Computed values

formula  system  theory  remark  result
β-Si3N4(0001) surface with 6.0 NH2/nm² and 6.0 NH/nm²  reaction N-InMe2* + NH3 → N-InMe(NH2)* + CH4 (co-reactant's ligand exchange; following N-H* + InMe3 → N-InMe2* + CH4; the grafted In is bonded to one N and two NH2 of the surface), surface supercell of 1.50 nm²  transition-state theory on HSE06-D3(BJ)//r²SCAN+rVV10  r2SCAN+rVV10 missed its lab check on barriers  common logarithm of the rate constant in s⁻¹ for the adsorbed reactant to cross the barrier at 300 °C 1.3; common logarithm of the rate constant in s⁻¹ for the adsorbed reactant to cross the barrier at 400 °C 2.9
Si0.5Ge0.5(001)-2×1 with H surface coverage, in-plane lattice constant fixed to that of Si (ε = −2.0%)  reaction Si3H8(g) + H* → SiH3* + Si2H6(g) (exchange with a surface group; the molecule's Si atom gives one of its own H atoms to the leaving group, and takes the surface's) at a surface Si atom, surface supercell of 2.36 nm²  transition-state theory on ωB97M-V//r²SCAN+rVV10 with a CCSD(T) cluster correction  not checked against measurements; a higher saddle may lie on the way; one random arrangement of the alloy  common logarithm of the rate constant in s⁻¹ for the adsorbed reactant to cross the barrier at 800 °C 3.0; common logarithm of the rate constant in s⁻¹ for the adsorbed reactant to cross the barrier at 1000 °C 4.6
SiO2(101) surface (α-cristobalite) bearing 4.9 OH/nm² as single silanols  reaction O-Co(C5H5)* + H2O + H2O → O-Co(OH)* + CpH + H2O (co-reactant's ligand exchange; following O-H* + CoCp2 → O-Co(C5H5)* + CpH; the grafted Co is bonded to one O and one OH of the surface), surface supercell of 1.63 nm²  transition-state theory on HSE06-D3(BJ)//r²SCAN+rVV10  r2SCAN+rVV10 missed its lab check on barriers; a spin crossing wasn't calculated; the products lie above the transition state; the reference surface isn't in its lowest form; the reference surface relaxed to a lower form  common logarithm of the rate constant in s⁻¹ for the adsorbed reactant to cross the barrier at 100 °C -14.1; common logarithm of the rate constant in s⁻¹ for the adsorbed reactant to cross the barrier at 200 °C -8.8; common logarithm of the rate constant in s⁻¹ for the adsorbed reactant to cross the barrier at 300 °C -5.4; common logarithm of the rate constant in s⁻¹ for the adsorbed reactant to cross the barrier at 400 °C -3.1
otherwise H-terminated 4H-SiC(0001) with bilayer steps  reaction CH3* + H* → CH2* + H2(g) (elimination from an adsorbed fragment; the group's H leaves with the other site's H) at an atom of a step's edge and the lower terrace's nearest (C-CH3 and Si-H), surface supercell of 2.62 nm²  transition-state theory on HSE06-D3(BJ)//r²SCAN+rVV10  not checked against measurements  log10 of k in 1/s for the activated step at a temperature of 1100 °C 0.8; log10 of k in 1/s for the activated step at a temperature of 1350 °C 2.7; log10 of k in 1/s for the activated step at a temperature of 1600 °C 4.1
clean strained-Si (001) surface (2×1, −3.0% in-plane strain)  reaction Si2H6(g) → SiH3* + SiH3* (dissociative adsorption; the two halves go to facing atoms of two dimer rows) at whichever two nearby dimer atoms give the lowest path (bare Si and bare Si), surface supercell of 2.22 nm²  transition-state theory on HSE06-D3(BJ)//r²SCAN+rVV10  r2SCAN+rVV10 missed its lab check on barriers; a state with two lone dangling bonds may have a lower, spin-polarized form  common logarithm of the rate constant in s⁻¹ for the adsorbed reactant to cross the barrier at 800 °C 10.1; common logarithm of the rate constant in s⁻¹ for the adsorbed reactant to cross the barrier at 1000 °C 10.4